| Crystal | Space group | System | Method | dNN(Ge–Se) at q = +4 [Å] | Ge off-site displacement, q = +4 [Å] | dNN(Ge–Se) at q = +2 [Å] | Ge off-site displacement, q = +2 [Å] | dNN(Ge–Se) at q = 0 [Å] | Ge off-site displacement, q = 0 [Å] |
|---|---|---|---|---|---|---|---|---|---|
| orthorhombic Sb2Se3 | Pnma | Ge on Se's site, on the 4c site with 3 Sb neighbours at a mean 2.87 Å | HSE06 | 2.49 | 1.78 | 2.41 | 0.58 | 2.57 | 0.72 |